DFT results

cuprite (Cu2O), Sr dopant on a Cu site (Sr_{Cu}) by DD-RSH-CAM (remark: a further charge may be stable; this method missed its lab check) => highest stable charge 1 e, lowest stable charge 0.00 e
ZrO2 in P4_2/nmc, As dopant on an O site (As_{O}) by r2SCAN with HSE06 band edges (remark: this method missed its lab check) => highest stable charge 7 e, lowest stable charge -1 e
monoclinic HfO2 in P2_1/c, Li interstitial defect (Li_{i}) by DD-RSH-CAM (remark: a lower state may be missing; the carriers may be the host's own; a further charge may be stable; this method missed its lab check) => highest stable charge 1 e, lowest stable charge 0.00 e
β-MoSi2, F interstitial defect (F_{i}) by hybrid DFT (HSE06) (remark: a lower state may be missing; a further charge may be stable; this method missed its lab check) => highest stable charge 1 e, lowest stable charge -1 e
ordered Ga0.125Al0.875N in Cm, Si dopant on a Ga site (Si_{Ga}), ordered alloy by r2SCAN with HSE06 band edges (remark: this method missed its lab check) => highest stable charge 1 e, lowest stable charge 0.00 e
α-SnO in P4/nmm, N interstitial defect (N_{i}) by r2SCAN+rVV10 with HSE06 band edges (remark: a further charge may be stable; a lower state may be missing; this method missed its lab check) => highest stable charge 0.00 e, lowest stable charge -1 e
GaP, Sn dopant on a P site (Sn_{P}) by DD-RSH-CAM (remark: this method missed its lab check) => highest stable charge 1 e, lowest stable charge -1 e
ordered Ge0.25Si0.75 in P-4m2, Ni dopant on a Ge site (Ni_{Ge}), ordered alloy by DD-RSH-CAM (remark: a further charge may be stable; this method missed its lab check) => highest stable charge 0.00 e
bixbyite Y2O3, Pd interstitial defect (Pd_{i}) by DD-RSH-CAM (remark: a further charge may be stable; a lower state may be missing; this method missed its lab check) => highest stable charge 4 e
zircon-type ZrSiO4, Y dopant on a Zr site (Y_{Zr}) by hybrid DFT (HSE06) (remark: a lower state may be missing; a further charge may be stable; not checked against measurements) => highest stable charge 1 e, lowest stable charge -1 e
cristobalite-like GeSe2 in I-42d, Cl on Se's site by DD-RSH-CAM (remark: this method missed its lab check) => highest stable charge 1 e, lowest stable charge -1 e
3C-SiC in F-43m, Mn on Si's site by DD-RSH-CAM (remark: this method missed its lab check) => highest stable charge 1 e, lowest stable charge -2 e
zinc-blende CdS in F-43m, interstitial Si by DD-RSH-CAM (remark: a lower state may be missing; the guest may have taken a host atom's site; a further charge may be stable; this method missed its lab check) => highest stable charge 4 e
Si, P interstitial defect (P_{i}) by r2SCAN with HSE06 band edges (remark: a lower state may be missing) => highest stable charge 1 e, lowest stable charge -1 e
AlSb in F-43m, Te on Sb's site by r2SCAN+rVV10 with HSE06 band edges (remark: a charge may not be stable; a further charge may be stable; this method missed its lab check) => highest stable charge 1 e, lowest stable charge -1 e
Ge, substitutional I atom (I_{Ge}) by hybrid DFT (HSE06) (remark: a charge may not be stable; this method missed its lab check) => highest stable charge 2 e
zinc-blende AlAs in F-43m, Rh on Al's site by hybrid DFT (HSE06) => highest stable charge 1 e
wurtzite GaN in P63mc, interstitial Pt by r2SCAN with HSE06 band edges (remark: a lower state may be missing; a further charge may be stable; a charge may not be stable) => highest stable charge 4 e
ordered In0.125Al0.875N in Cm, Ni dopant on an Al site (Ni_{Al}), ordered compound, not a random alloy, Wyckoff site 2a, 4 × N at d_avg = 1.91 Å by hybrid DFT (HSE06) (remark: this method missed its lab check) => highest stable charge 1 e
rutile SnO2 in P4_2/mnm, B dopant on an O site (B_{O}) by r2SCAN with HSE06 band edges (remark: a further charge may be stable) => highest stable charge 5 e, lowest stable charge 2 e
ZnO, Li interstitial defect (Li_{i}) by hybrid DFT (HSE06) (remark: a lower state may be missing; this method missed its lab check) => highest stable charge 1 e, lowest stable charge 0.00 e
1T-HfS2 in P-3m1, Ge on Hf's site by r2SCAN+rVV10 with HSE06 band edges (remark: a charge may not be stable) => highest stable charge 2 e
macedonite (PbTiO3), Y dopant on a Pb site (Y_{Pb}) by r2SCAN with HSE06 band edges (remark: a further charge may be stable; this method missed its lab check) => highest stable charge 1 e, lowest stable charge 0.00 e
2H-MoS2 in P6_3/mmc, Ni interstitial defect (Ni_{i}) by r2SCAN+rVV10 with HSE06 band edges (remark: a lower state may be missing; a further charge may be stable) => highest stable charge 1 e, lowest stable charge 0.00 e